Q: What does DFT-PBE give for Np2Pd2In [P4/mbm]?
A: The largest atomic moment is 3.52 μB, the magnetisation is 0.00 T, the size of the spin polarisation at Fermi level is 0.0 % and the lead of parallel spins over the best other order is -51 meV per magnetic atom.